[optB86b-vdW on r2SCAN geometries] cubic TiC (titanium carbide) [Fm3̄m], vacancy-mediated Ca diffusion, Ti-site substitutional–vacancy pair, vacancy also on the Ti site (remark: not checked against measurements): E_b(solute–vacancy), with E_b > 0 for attraction = 1.61 eV
[HSE06 ΔSCF on r2SCAN geometries] β-gallium oxide, complex formed by a S dopant on an O site and a N dopant on an O site, charge +1, on the O site with 3 Ga at 1.84 to 1.94 Å, atom: N with 1 S at 1.73 Å and 3 Ga at 1.96 to 2.06 Å, part of the defect (remark: such values missed their lab check): ΔE_B(N 1s) relative to N_O (q = -1) = 3.44 eV
[ωB97M-V/SMD//B3LYP-D4] third transition state (TS3) in the aqueous cleavage of the Si-Ge bond of Si(GeH₃)(SiH₃)(OH)-GeH₃, a cluster model of SiGe, by F⁻, 3 further explicit waters, etchant at 1 mol/L, associative path; at this point: H transfer: q_IAO(central Si) = 1.13 e, IAO charge on the leaving Ge = -0.13 e
[r2SCAN+rVV10//rev-vdW-DF2] reaction AlH3(N(CH3)3)* → AlH3* + N(CH3)3* on Ir(111) precovered with 3.1 acac per nm², 1.61 nm² cell, acac: acetylacetonate (remark: the same calculation in rev-vdW-DF2 missed its lab check on clean surfaces' barriers; the layer has a lower arrangement that the search missed; the barrier may be far too high, as the path may not begin at the reactant's lowest pose; the layer rearranges into a higher form than its reference, and a lower one may exist; the search may have missed a lower arrangement of the layer; only an estimate, as no saddle converged; the clean surface's cell may differ in width; the clean surface's value is doubtful): ΔE_TS relative to the clean surface (gas-phase reference for both) = 0.93 eV
[RPBE//rev-vdW-DF2] adsorbed HCOOH splitting into adsorbed HCO and OH on Mo(321) predosed with 2.4 (Cp) per nm², slab cell with a surface area of 1.67 nm² (remark: the layer has a lower arrangement that the search missed; any barrier to entering the layer is left out): transition-state energy relative to the gas-phase reactant = -0.39 eV
[r2SCAN+rVV10] (Sc,V)-codoped HfO₂ in the non-polar Pbcn phase, with Sc on 3.12% and V on 3.12% of cation sites, stress-free, Hf₃₀ScVO₆₄ SQS supercell, one configuration: average Bader charge of Sc = 2.14 e, average Bader charge of Hf = 2.74 e, average Bader charge of V = 2.39 e, average Bader charge of O = -1.35 e
[r2SCAN+rVV10] lone P ad-atom on W(110): shortest adatom–W bond length at the saddle point of the hop with the lowest activation energy = 2.35 Å, perpendicular height at the transition state for the most favourable hop, referenced to the clean surface's highest atom = 1.89 Å, q_Bader(TS), lowest-barrier hop = -0.69 e, abs(m_s) of the adatom from Hirshfeld partitioning, saddle point of the lowest-barrier hop = 0.00 Bohr magnetons
[DFT-PBEsol] a single Sb adatom at an A step (with a square microfacet) of Os(0001) (remark: the same calculation in r2SCAN+rVV10 missed its lab check on barriers): E_a for hopping on the upper terrace = 0.226 eV, ledge diffusion barrier, hopping at the foot of the step = 0.715 eV, interlayer hopping barrier E_a, upper step edge → lower terrace = 0.207 eV, E_ES (hopping), descent saddle relative to terrace saddle = -0.066 eV
[PBE0-D3(BJ) on r2SCAN+rVV10 geometries] silicon-rich hydrogenated amorphous silicon nitride (SiN:H) with 13% H (modelled as Si52N56H16), reaction Si-Si + NH3 → Si-NH2 + H-Si of one molecule with one Si-Si bond, at one 2.37 Å bond picked as typical, with the attacked Si bonded to 2 N and 2 Si, and the leaving Si to 1 H, 2 N and 1 Si at angles of 100°, 114° and 119° to the bond (remark: not checked against measurements; the glass is a bond-switching model): initial-state energy (molecule next to the bond) referenced to the free gas and the bare glass = -0.63 eV
[DFT (LDA)] Be/Ge co-doped zinc-blende GaN (4.17% Be and 4.17% Ge, as fractions of cation sites), stress-free, Ga₄₄Be₂Ge₂N₄₈ SQS supercell, one configuration (remark: not checked against measurements): relative energy with respect to the wurtzite phase = 16.1 meV per formula unit
[DFT-r2SCAN] 2D SiGeSe₂ (SnS prototype), top Si+Se, bottom Ge+Se, geometry optimization started from a polar phase (remark: not checked against measurements; the polarization's branch is taken from another method; another form is lower than the polar one): in-plane 2D polarization = 564 pC/m, metal-ion effective charge averaged over its polar off-centering = 4.2 e
[BEEF-vdW on rescaled rev-vdW-DF2 geometries] Sc_Co in CoSi(100) (Co/Si-terminated, site depth 3.0 Å) (remark: the same calculation in rev-vdW-DF2 missed its lab check on pure metals; the clean slab may be magnetic): substitution energy of Sc for Co relative to solid Sc and ferromagnetic bulk Co = 1.32 eV
[HISS] nitrogen vacancy (V_N) close to the interface between amorphous Al₂O₃ and amorphous Si₃N₄, a-Si₃N₄, 5.2 Å from interface 2, 3-Si-bonded site, E_F at a-Si₃N₄ VBM, chemical potential from the N₂ molecule (remark: one site in one model; not converged with the cell's size; not checked against measurements): formation energy of the -3 charge state = 14.63 eV
[r2SCAN+rVV10] TiN(111) terminated by a full O layer in the next N positions, with H bound to one O in three, band of the symmetric Ti-O stretch of OH bonded to three Ti (mixed with the Ti-O stretch of O bonded to three Ti; the higher in wavenumber of 2 such; 3 modes per cell), 0.9 nm² per periodic cell (remark: not checked against measurements; an idealized termination): out-of-plane IR intensity per cell = 0.0 km/mol
[DFT-r2SCAN] amorphous In-Ga-Zn oxide (In:Ga:Zn = 2:1:2), O atom (bonded to 2 In and 1 Ga; 3.77 Å from the defect) at interstitial H (charge +1; as a hydroxyl; nearest metals In at 2.5 Å, In at 2.5 Å, In at 2.7 Å, Zn at 3.0 Å and In at 3.3 Å) (remark: not checked against measurements; a learned potential made the glass; without the cell's charged background, about 0.2 eV higher per unit of positive charge; with the core hole its sign may differ): initial-state O 1s core-level binding energy shift relative to the O average in the defect-free film = 0.10 eV, initial-state chemical shift of the O 1s XPS binding energy from the same atom's defect-free value = 0.08 eV
[HSE06 on r2SCAN geometries] In-Zn-O in the amorphous phase (In:Zn at. ratio 1:3), O atom (bonded to 3 In; 3.70 Å from the defect) at interstitial H (charge -1; as a hydroxyl; nearest metals In at 2.4 Å, In at 2.5 Å, Zn at 2.6 Å, Zn at 2.8 Å and In at 3.0 Å) (remark: such values missed their lab check; a learned potential made the glass; it may ionize in a larger cell; metals trap two of the electrons, and in HSE06 such forms are almost never as stable as charge +1): ¹⁷O quadrupole coupling C_Q (eQV_zz/h) = 4.09 MHz